Q: What does HSE give for N replacing O (NO) in α-Al<sub>2</sub>O<sub>3</sub> in R-3c (M<sub>tot</sub> = 0 μ_B at q = +1, M<sub>tot</sub> = 1 μ_B at q = 0) (remark: the spin is unsure; a lower electronic state was found; one vibration describes it poorly; from an extrapolated curve; such barriers missed their lab check, and real ones can be far lower)?
A: The classical capture barrier from the configuration-coordinate curves (electron capture at charge +1) is 0.22 eV.

Q: What does r2SCAN+rVV10 give for the etch step (*O)2Si(OH)2 + HF(g) + NH3(g) → (*O)2SiF(OH) + H2O(g) + NH3(g) (HF replacing OH, with NH3 as the proton's relay) on silanol-terminated alpha-quartz SiO<sub>2</sub> (0001) surface, 9.7 OH nm⁻², all geminal (1.44 nm² supercell) (remark: this method missed its lab check on barriers; a barrierless path may exist; a higher saddle may lie on the way; the saddle covers only a later part of the step; the saddle covers only part of the step; the saddle may be that of another motion)?
A: The reverse barrier (from the adsorbed products) is 0.28 eV.

Q: What does r²SCAN give for Cu on one Mo site paired with F displaced from the center of a second, vacant Mo site in Mo in Im-3m (108-site supercell, pair separation 3.29 Å, lattice-site separation 2.73 Å, 1 common host neighbor, F coordinated by 5 Mo)?
A: The shortest F-Mo distance is 2.19 Å and the displacement of F off the lattice site is 1.04 Å.

Task: estimate the r2SCAN+rVV10 result for the band of the Ga-O stretch of O bonded to three Ga and Zn (mixed with the Zn-O stretch of O bonded to three Ga and Zn; one mode per cell) at the reacting site before the step O-GaMe2* + H2O → O-GaMe(OH)* + CH4 (earlier: GaMe3 binds at O-H and loses Me as CH4) on amorphous InGaZnO<sub>4</sub> with a surface OH density of 6.9 nm⁻² (1.2 nm² surface cell) (remark: one small patch, and a learned potential made the glass).
Answer: mean length of the stretching bonds 1.944 Å and Cartesian force constant between the bond's two atoms (along the bond) 7.0 eV/Å²

Task: estimate the G0W0@ωB97X-D3(BJ)//ωB97X-D3(BJ) result for gaseous CBr2I (name: dibromoiodomethyl radical) (remark: not checked against measurements).
Answer: binding energy of occupied level 7 (counted from the highest, with levels of like energy grouped) 11.5 eV, binding energy of occupied level 8 (counted from the highest, with levels of like energy grouped) 12.8 eV, binding energy of occupied level 9 (counted from the highest, with levels of like energy grouped) 13.8 eV, binding energy of occupied level 10 (counted from the highest, with levels of like energy grouped) 14.2 eV, binding energy of occupied level 11 (counted from the highest, with levels of like energy grouped) 14.5 eV and binding energy of occupied level 12 (counted from the highest, with levels of like energy grouped) 14.8 eV

Q: What does DD-r2SCAN give for an O–N defect pair (OC–NC) in 4H-SiC (C(h)–C(h) pair, M = 0 μB (q = +3), M = 1 μB (q = +2)) (remark: the pair isn't bound at some charges; such values missed their lab check)?
A: The relaxation energy (charge +3, from the geometry of charge +2) is 1.20 eV and the relaxation energy (charge +2, from the geometry of charge +3) is 0.57 eV.

Task: estimate the r2SCAN+rVV10 on r2SCAN geometries result for an additional silver atom in the amorphous HfSiO<sub>4</sub> matrix (charge state +2, E<sub>F</sub> at midgap, averaged over the lowest-energy site of each cell) (remark: not checked against measurements; a learned potential made the glass).
Answer: solution energy (against bulk Ag) 2.85 eV and solution energy (against a free Ag atom) -0.33 eV

Q: What does r2SCAN+rVV10//rev-vdW-DF2 give for the reaction Ni(CH2CHCH2)(Cp)* → Ni(Cp)* + CH2CHCH2* on Ni/Si-terminated NiSi(111) precovered with 2.6 N(CH3)2 per nm² (supercell area of 1.16 nm²) (remark: the same calculation in rev-vdW-DF2 missed its lab check on clean surfaces' barriers; the layer rearranges into a higher form than its reference, and a lower one may exist; the barrier may be too high, as the path starts above the reactants' lowest state)?
A: The activation barrier from the adsorbed reactant is 1.02 eV.

Task: estimate the r²SCAN result for nitrogen substituting for oxygen near the interface of amorphous Al<sub>2</sub>O<sub>3</sub> on amorphous InGaZnO<sub>4</sub> (d<sub>int</sub> = 0.6 Å (in a-InGaZnO<sub>4</sub>, from interface #2)) (remark: one site in one model; the glass itself may hold the carrier; the same calculation in HSE06 missed its lab check).
Answer: transition level above valence band of amorphous InGaZnO4 (+1/0) 1.03 eV

Q: What does HSE give for Cu on Zn's site next to S on O's site in wurtzite ZnO in P63mc (charge +1, spin 1, about Cs symmetry, nucleus: O with 1 Cu at 1.88 Å and 3 Zn at 1.98 to 2.02 Å, 1.88 Å from the atom with the most spin, mean of 2 alike)?
A: The principal ¹⁷O hyperfine value (smallest in size) is -1.10 MHz, the principal ¹⁷O hyperfine value (middle in size) is -9.24 MHz, the principal ¹⁷O hyperfine value (largest in size) is -32.9 MHz and the core-polarization part of the isotropic ¹⁷O hyperfine coupling is 11.2 MHz.

Q: What does r2SCAN + one-dimensional multiphonon theory with HSE06 coupling give for Sb replacing Y (SbY) in cubic Y<sub>2</sub>O<sub>3</sub> (Y site, CN = 6 (O), d<sub>avg</sub> = 2.28 Å, M = 1 μB (q = -1), 0 μB (q = -2)) (remark: one charge is never the lowest (negative U); such values missed their lab check badly, and real capture can be far faster)?
A: The direct multiphonon capture cross-section at 300 K (electron capture at charge -1) is 2.2e-17 cm².

Q: What does PBEsol on HSE06 geometries give for Pt replacing Ga (PtGa) in GaN (charge +2, spin 1/2, about Cs symmetry, nucleus: Pt with 4 N at 1.96 to 1.98 Å, part of the defect and with the most spin) (remark: transition-metal guests' couplings missed their lab check; the orbital term is left out, and may be large)?
A: The axial ¹⁹⁵Pt hyperfine coupling b (A∥ = a + 2b) is 241 MHz.

Task: estimate the TASK on r2SCAN geometries result for Zn2SnO4 (P4122) with Al on 3.12% of the Zn sites (7.7×10²⁰ cm⁻³) (periodic array of neutral dopants, site beside 6 O, at the undoped r2SCAN lattice, no spin-orbit coupling) (remark: not checked against measurements).
Answer: shift of the valence band edge on doping (aligned at the host's cores) -0.019 eV, spectral weight kept by the valence band edge 89 %, share of the valence band edge on Al 0.0 %, shift of the conduction band edge on doping (aligned at the host's cores) -0.070 eV, spectral weight kept by the conduction band edge 100 % and share of the conduction band edge on Al 0.4 %

Q: What does RPBE//rev-vdW-DF2 give for the reaction Ru(dmbd)(CO)3* → Ru(CO)3* + dmbd* on Al-terminated RuAl(100) precovered with 4.3 C2H5 per nm² (1.61 nm² cell, dmbd: 2,3-dimethylbutadiene) (remark: a lower path may have been missed; DFT didn't follow the whole path; the reactant is unbound in this method, so this means little)?
A: The activation barrier from the adsorbed reactant is 2.78 eV.

Task: estimate the r2SCAN molecular dynamics result for one impact of a neutral 25 eV Ne atom on pristine tungsten (110) surface (incident perpendicular to a 0 K slab, targeted 0.1 Å from the uppermost W atom, undeflected path passing 0.10 Å from a top W atom and 1.48 Å from one 2.1 Å below the top) (remark: one trajectory, not a mean).
Answer: greatest depth of the Ne (below the host's highest atom, negative above it) -1.27 Å, closest approach of the projectile to any W atom 1.30 Å and greatest recoil energy of any of the slab's W atoms 7.43 eV

Q: What does HSE give for a Te–Bi defect pair (TeSi–BiSi) in Si (M<sub>tot</sub> = 1 μ_B at q = +2, M<sub>tot</sub> = 0 μ_B at q = +1) (remark: one charge is never the lowest (negative U); it has rearranged away from the named sites; the pair isn't bound at some charges)?
A: The mass-weighted displacement ΔQ between the charge states (+2/+1) is 9.40 amu^½ Å and the largest displacement of an atom between the charge states (+2/+1) is 0.62 Å.

Q: What does r2SCAN+rVV10 give for one HCl molecule in amorphous Si<sub>40</sub>C<sub>44</sub>H<sub>60</sub> (SiC:H, [H] = 42 at.%) (at one cell's bottleneck, in a ring of 9 Si and 9 C atoms, centred 1.63 Å from the nearest atom of the undisturbed glass, closest contact H to H 1.46 Å) (remark: not checked against measurements; the glass is a bond-switching model; for the intact gas, which may also react with the glass)?
A: The barrier to permeation (highest point of the easiest path through the glass, relative to the free gas) is 2.15 eV, the barrier to diffusion (highest point of the easiest path through the glass, relative to the lowest site) is 2.68 eV and the zero-point correction to the barrier to permeation is 0.07 eV.

Q: What does RPBE on r2SCAN geometries give for Fe diffusion by exchange with a vacancy in V<sub>2</sub>N in P-31m (replacing vanadium, with a vanadium-site vacancy as its partner) (remark: the same calculation in r2SCAN missed its lab check)?
A: The activation energy of diffusion at a fixed vacancy concentration is 2.08 eV.

Q: What does optB88-vdW//rev-vdW-DF2 give for the reaction chd* → cyclo[CH2CHCHCHCHCH]* + H* on Ru(0001) precovered with 1.3 dmpd per nm² (1.59 nm² cell, chd: 1,3-cyclohexadiene, dmpd: 2,4-dimethylpentadienyl) (remark: the same calculation in rev-vdW-DF2 missed its lab check on clean surfaces' barriers; the clean surface's cell may differ in width)?
A: The energy of the transition state less that on the clean surface, both relative to the gas is 0.38 eV.

Q: What does r2SCAN+rVV10 give for the band of the N-H stretch of NH bonded to three Hf (one mode per cell) at the reacting site after the step N-H* + HfCl4 → N-HfCl3* + HCl on m-HfO<sub>2</sub>(001), aminated, with bridging NH<sub>2</sub> and bridging OH densities of 3.8 and 3.8 per nm² respectively (1.1 nm² surface cell) (remark: the product may have lower forms)?
A: The mean length of the stretching bonds is 1.016 Å and the Cartesian force constant between the bond's two atoms (along the bond) is 41.0 eV/Å².

Q: What does LAK on r2SCAN geometries give for an In atom (bonded to 5 O; to 6 O without the defect; 3.68 Å from the defect) at an O vacancy with one H 2.2 Å away (charge -1; as H on metal; the missing O was bonded to 3 Ga; the metals nearest to the vacant site are Ga at 1.6 Å, Ga at 1.6 Å, Ga at 2.5 Å, Ga at 3.2 Å and Ga at 3.3 Å) in amorphous oxide with a metal composition of In:Ga:Zn = 1:3:2 (remark: such values missed their lab check, which had only other elements; a learned potential made the glass; metals trap two of the electrons, and in HSE06 such forms are almost never as stable as charge +1)?
A: The quadrupole coupling C_Q of ¹¹⁵In is -419 MHz.

Q: What does GGA-PBEsol give for Sc diffusion along the Rh(111)/Ti-terminated TiN(111) coincidence interface (surface cell ratio 16:13, misorientation 13.9°, ε1 = -0.4% and ε2 = -0.4% in TiN) (remark: the same calculation in r2SCAN missed its lab check; an idealized interface; metastable, as the host can rebuild around the defect)?
A: The segregation energy from its most stable site in bulk Rh (negative if bound) is -0.06 eV.

Task: estimate the one-shot HSE06 on r2SCAN+rVV10 orbitals and geometries result for a free-standing (112) film of 8 cation layers cut from tetragonal (P42/nmc) ZrO2 (indexed on a 3.6 × 3.6 × 5.2 Å cell, with 4 H2O taken up on each face per 37 Å² cell) (remark: the same calculation in r2SCAN+rVV10 missed its lab check; the bare film is only metastable; it may have no barrier to the lower form; only metastable).
Answer: energy change from the bare film (per H2O taken up, negative if favorable) -1.111 eV

Q: What does r2SCAN with HSE06 band edges give for Nb on C's site in Si2CN4 in Aea2 (with the pure elements as reservoirs) (remark: not converged with the cell's size; not checked against measurements)?
A: The formation energy with Fermi level in mid gap is 1.16 eV and the most stable charge with Fermi level in mid gap is 1 e.